First-principles data

crystal	space group	functional	remark	result
Sc4AgAl3	I4/mmm	HSE06	-	elastic stiffness constant C33 91.62 GPa; elastic stiffness constant C44 83.44 GPa; isotropic Poisson ratio (VRH) 0.299; isotropic aggregate VP 5.858 km/s; vt (polycrystal) 3.139 km/s; θD from elastic constants 386.6 K
NbAuAl	P6_3/mmc	HSE06	-	elastic stiffness constant C33 261.6 GPa; elastic stiffness constant C44 79.72 GPa; isotropic Poisson ratio (VRH) 0.300; isotropic aggregate VP 5.136 km/s; vt (polycrystal) 2.746 km/s; θD from elastic constants 357.8 K
Hf2SiPTe2	P-4m2	rVV10	-	elastic stiffness constant C33 52.60 GPa; elastic stiffness constant C44 17.63 GPa; isotropic Poisson ratio (VRH) 0.236
PdCu2Sn2	P-6m2	PBEsol	-	elastic stiffness constant C33 229.6 GPa; elastic stiffness constant C44 28.93 GPa; intraband plasma frequency ωp (isotropic average) 5.760 eV; in-plane Drude plasma frequency 6.110 eV; c-axis Drude plasma frequency 4.986 eV; ρ0λ averaged over transport directions 13.72 10⁻¹⁶ Ω m²
Au2CdSnTe4	I-42m	PBEsol	-	elastic stiffness constant C33 60.15 GPa; elastic stiffness constant C44 20.26 GPa; isotropic Poisson ratio (VRH) 0.372; isotropic aggregate VP 3.083 km/s; vt (polycrystal) 1.390 km/s; θD from elastic constants 146.3 K
TiVGe	I4/mmm	PBEsol	-	elastic stiffness constant C33 324.9 GPa; elastic stiffness constant C44 85.52 GPa; isotropic Poisson ratio (VRH) 0.327
TiPtS2Se2	P-3m1	BEEF-vdW	doubtful: it relaxed to a cell whose proportions differ from the given one's by over 8%	elastic stiffness constant C33 11.59 GPa; elastic stiffness constant C44 4.09 GPa; isotropic Poisson ratio (VRH) 0.229
TiAgGa	P4/nmm	PBEsol	-	elastic stiffness constant C33 155.5 GPa; elastic stiffness constant C44 47.22 GPa; intraband plasma frequency ωp (isotropic average) 3.809 eV; in-plane Drude plasma frequency 4.104 eV; c-axis Drude plasma frequency 3.134 eV; ρ0λ averaged over transport directions 13.46 10⁻¹⁶ Ω m²